Simulation summary

We ran r²SCAN+rVV10 on MgHgSi2As4 (No. 82) and found that its rigidity modulus is 33 GPa and its E-modulus is 86 GPa. When AlOF (Pnma) is calculated with DFT-r2SCAN, the rigidity modulus is 65 GPa and the E-modulus is 160 GPa. We ran DFT-r2SCAN on ScMg2Al (No. 47) and found that its rigidity modulus is 34 GPa and its E-modulus is 86 GPa. We ran DFT-r2SCAN on Y4Au2O (No. 139) and found that its rigidity modulus is 31 GPa and its E-modulus is 83 GPa. We ran r²SCAN+rVV10 on Li2SrSnTe4 (I-42m) and found that its rigidity modulus is 13 GPa and its E-modulus is 35 GPa. We ran DFT-r2SCAN on Li2Mg3Cl8 (No. 12) and found that its rigidity modulus is 13 GPa and its E-modulus is 33 GPa. We ran DFT-r2SCAN on rhombohedral B13C2 and found that its rigidity modulus is 165 GPa and its E-modulus is 399 GPa. In the lab, it shows a shear modulus of 203 GPa and a Young's modulus of 480 GPa. When Ti4Cu2O (No. 227) (no spin) is calculated with DFT-r2SCAN, the rigidity modulus is 73.1 GPa and the E-modulus is 191 GPa.